Simulation summary

formula & symmetry & system & theory & remark & result \\
\hline
polar orthorhombic hafnium dioxide & Pca2$_1$, No. 29 & La$_{Hf}$, charge 0, spin 1/2, about C1 symmetry, nucleus: O with 3 Hf at 2.11 to 2.24 Å and 1 La at 2.43 Å, 4.66 Å from the atom with the most spin & DFT-HSE06 & a lower, rearranged state exists; the electron may be partly the host's own & ¹⁷O isotropic hyperfine coupling constant -3.77 MHz; ¹⁷O anisotropic HFCC A$_{aniso}$ (A∥ = A$_{iso}$ + 2A_aniso) -2.97 MHz; eQV_zz/h at the ¹⁷O nucleus -1.60 MHz; quadrupole asymmetry parameter 0.87; site spin magnetisation (Voronoi-cell integration) 0.017 electrons; local s-channel spin population (PAW-sphere projection) 0.001 electrons \\
•N≡Ga3 dangling bond with an added F, near the interface of Al$_2$SiO$_5$ on GaN(0001) & - & 1.2 Å deep in GaN, interface 2, N-face (000-1) GaN/Al$_2$SiO$_5$ & DFT-HSE06 & one site in one model & net spin moment of the cell at charge 0 0.00 μB; shortest bond distance from the F atom, to a neighbouring N, charge state 0 1.445 Å; intrinsic atomic orbital (IAO) partial charge of F in charge state 0 -0.21 e \\
gaseous InMe(OSiMe3) & - & name: methyl(trimethylsiloxo)indium & binary-encounter-Bethe (BEB) theory on G0W0 levels//ωB97X-D3(BJ) & not checked against measurements & total electron ionization cross section at 50 eV 21.8 Å²; total electron ionization cross section at 70 eV 22.9 Å²; total electron ionization cross section at 100 eV 22.2 Å²; total electron ionization cross section at 200 eV 17.7 Å²; total electron ionization cross section at 500 eV 10.4 Å²; total electron ionization cross section at 1000 eV 6.37 Å² \\
the reaction Rh(Me-amd)(CO)2* → Rh(Me-amd)(CO)* + CO* on Rh(111) precovered with 15.9 Zn per nm² & - & 1.57 nm² cell, Me-amd: N,N'-dimethylacetamidinate & RPBE//rev-vdW-DF2 & the barrier may be too high, as the path starts above the reactants' lowest state; the reactant is unbound in this method, so this means little & barrier height from the adsorbed reactant to the transition state 0.97 eV \\
the reaction CH3NHCH2CH2N(CH3)CH3* → CH3N(CH3)CH2CH2NCH3* + H* on Al-terminated NiAl(100) & - & - & RPBE//rev-vdW-DF2 & - & barrier height from the adsorbed reactant to the transition state 0.80 eV; apparent activation barrier, referenced to the gas-phase reactant 0.18 eV \\
F on S's site in free-standing monolayer WS2 (2H) under 2% biaxial compression & - & - & rev-vdW-DF2 & a lower bound, as the guest's own compounds aren't counted; not checked against measurements & E^f(q = 0) at the W-rich limit, F chemical potential set by gaseous F$_2$ -1.42 eV; E^f(q = 0) at the S-rich limit, F chemical potential set by gaseous F$_2$ -0.20 eV \\
β-trisilicon tetranitride & P6$_3$/m, No. 176 & C$_{Si}$-Ge$_{Si}$, charge +1, spin 1/2, about C1 symmetry, nucleus: C with 3 N at 1.38 to 1.40 Å, part of the defect, 2.55 Å from the atom with the most spin & DFT-HSE06 & - & isotropic ¹³C hyperfine coupling constant 0.23 MHz; dipolar part of the ¹³C hyperfine interaction, (A∥ − A$_{iso}$)/2 0.82 MHz; site spin magnetisation (Voronoi-cell integration) -0.001 electrons \\
amorphous In-Ga oxide (In:Ga = 3:1) & - & O atom (bonded to 4 In; 2.75 Å from the defect) at an O vacancy with one H 2.3 Å away (charge -1; as H on metal; the missing O was bonded to 3 In; the metals nearest to the vacant site are In at 1.3 Å, In at 2.0 Å, In at 2.5 Å, In at 3.7 Å and In at 3.8 Å) & DFT-r2SCAN & not checked against measurements; a learned potential made the glass; the structure isn't a minimum in HSE06; it may ionize in a larger cell; metals trap two of the electrons, and in HSE06 such forms are almost never as stable as charge +1; without the cell's charged background, about 0.2 eV higher per unit of positive charge; with the core hole its sign may differ & initial-state O 1s binding energy relative to the average for oxygen in the defect-free film -0.03 eV; ΔE$_B$(O 1s, initial state) with respect to the same site in the defect-free cell -0.14 eV \\
substitutional nitrogen (N_O) with additional hydrogen near the a-Al$_2$O$_3$/a-In$_3$GaZn$_2$O$_8$ heterointerface & - & depth in a-In$_3$GaZn$_2$O$_8$ = 0.1 Å, relative to interface 1 & DFT-r2SCAN & one site in one model; includes a wider rearrangement of the stack; its depth differs with its charge; not checked against measurements & binding energy of H relative to a free H atom (positive if bound), charge state +2 before and after binding 3.58 eV \\
a-InGaZnO (In:Ga:Zn = 2:1:2) & - & O atom (bonded to 1 In, 1 Ga and 1 Zn at 1.86 to 2.07 Å), defect-free, melt-quenched sample 6 & HSE06 on r2SCAN geometries & such values missed their lab check; a learned potential made the glass & ¹⁷O C_Q 5.97 MHz \\
splitting of surface-bound N$_2$H$_4$ into 2 surface-bound NH$_2$ fragments on the (321) face of molybdenum already carrying 12.6 NH per square nanometer & - & simulation cell of 1.11 nm² in the surface plane & harmonic transition-state theory on RPBE//rev-vdW-DF2 & the barrier may be too high, as the path starts above the reactants' lowest state & log10 of the rate constant of the forward reaction in s⁻¹ at 200 °C 6.9; log10 of the rate constant of the forward reaction in s⁻¹ at 300 °C 7.9; log10 of the rate constant of the forward reaction in s⁻¹ at 400 °C 8.6; log10 of the backward rate constant in site⁻¹ s⁻¹ at 300 °C and unit coverages -25.2 \\
clean m-ZrO$_2$(-111) & - & surface Zr atom (bonded to 6 O, and to O and C of the adsorbate; 0.9 Å below the adsorbate-free surface's top heavy atom) beside intact adsorbed CO2, at a coverage of 0.75/nm² & PBEsol ΔSCF on r2SCAN+rVV10 geometries & its lab check passed, but had no case like this; its calibration, in a metal, may not carry over; less sure for a transition metal in a compound & E$_B$(Zr 3d5/2) (adsorbate-free surface E$_{vac}$ = 0, calibrated to one experimental line) 186.65 eV \\
wurtzite beryllia & P6$_3$mc, No. 186 & B$_{Be}$-Li$_{Be}$, ground-state configuration in each charge state & DD-r2SCAN & not checked against measurements & relaxation volume in charge state 0 1.6 Å³; strain derivative of the formation energy in charge state 0 under tensile biaxial strain in the (001) plane -56 meV/%; dE_f/dε for uniaxial stress ∥ [100] (ε > 0 in tension, q = 0, min. over orientations) -35 meV/%; maximum ∂E$_{form}$/∂ε over orientations, uniaxial tension along [100] with lateral relaxation, charge state 0 -14 meV/% \\
amorphous oxide of In and Zn in the atomic ratio 1:2 & - & In atom (bonded to 5 O; 3.64 Å from the defect) at interstitial H (charge -1; as H on metal; nearest metals Zn at 1.6 Å, Zn at 1.7 Å, Zn at 3.2 Å, Zn at 3.2 Å and Zn at 3.2 Å) & HSE06 on r2SCAN geometries & such values missed their lab check, which had only other elements; a learned potential made the glass; usually not the lowest form at this charge & C_Q (e²qQ/h) of ¹¹⁵In -297 MHz \\
Ir(111), with a quarter layer of O in fcc hollows (2×2) & - & gain peak (mostly the antisymmetric C-H stretch of CH3 bonded to C) in the infrared difference spectrum (after less before, reacting groups only, field normal to the surface, 20 cm-1 line width) of the step Ru(EtCp)2 → C14H17Ru* + H* (Ru(EtCp)2 dissociates at a C-H bond of an ethyl's CH3), lateral cell size 1.0 nm² & r2SCAN+rVV10 & such values missed their lab check in r2SCAN+rVV10; the product may have lower forms & harmonic vibrational frequency 3077 1/cm \\
GaAs(110)-supported Sn_5 cluster (bare support) & - & energetically preferred 3D or upright adsorption geometry & r2SCAN+rVV10 & - & closest Sn···Sn contact within the cluster 2.89 Å; shortest interatomic distance to Ga in the surface 2.62 Å; sum of the Bader charges of the cluster atoms 1.15 e; net Hirshfeld spin moment of the cluster 0.0 μB; E$_{adh}$ (vs. isolated cluster at its as-adsorbed geometry, positive if bound) 6.51 eV \\